Computed values

Crystal	Symmetry	System	Method	Remark	Result	experiment
GaSb	I-4m2	(100) surface, 16.3 Å film	PET-OMAD-S (machine-learned potential)	-	γ_surf 0.38 J/m^2	-
chalcopyrite MgSiAs2	-	phosphorus incorporated on the arsenic sublattice (P_As), on 1 of 16 sublattice sites	PBEsol	-	energy of substitution -0.24 eV	-
triclinic MgSi	P-1, no. 2	-	PBEsol	-	computed bandgap energy 0.00 eV	-
monoclinic In6SbAs4P	Cm, no. 8	-	RPBE	-	cell volume per atom 31.7 Å^3/atom	-
orthorhombic ordered Ga0.5Al0.5N	Pmc21, no. 26	zinc incorporated on the aluminum sublattice (Zn_Al), on 1 of 8 sublattice sites	PBE	-	energy of substitution 4.42 eV	-
monoclinic BiSb3STeSe4	Cm, no. 8	-	PBE+D3	doubtful: it includes the strain energy of another functional's geometry	heat of formation -0.22 eV/atom	-
hexagonal In	P63/mmc, no. 194	(0001)-oriented surface, 19.4 Å thin film	PBEsol+D3(BJ)	-	WF 3.90 eV	In (I4/mmm): work function = 4.16 eV
tetragonal PtBaSi3	I4mm, no. 107	neutral barium vacancy (V_Ba), 25-site supercell, all Δμ = 0 relative to the elemental phases	r2SCAN	-	energy of formation 3.56 eV	-
Pd	Fm-3m	(111) surface, 8.9 Å film	PW91	-	density of electronic states g(E) within roughly 0.2 eV on either side of the Fermi level 2.171 states/eV per atom	-
RuAl2N3	Pmmn	-	PBEsol	-	cell volume per atom 8.8 Å^3/atom	-
tetragonal ordered Zr0.5Ti0.5N	P4/mmm, no. 123	(110)-oriented surface, 8.8 Å thin film	PBEsol	-	mean nearest-neighbor separation 2.104 angstrom; distance between the top and bottom atomic planes of the slab 6.766 angstrom; shortest nearest-neighbor distance 1.978 angstrom	-
triclinic ordered Zn8GaSe1.5S3Te4.5	P1, no. 1	dopant pair: middle	HSE06	-	computed widest DOS gap near the Fermi level E_F 1.286 eV; computed energy gap between occupied and unoccupied states 1.286 eV	-